First-principles data

r2SCAN run on MgCd4Se5 (P3m1), (10-11) surface (remark: perhaps lowered by a distortion) finished: surface energy = 0.45 J/m2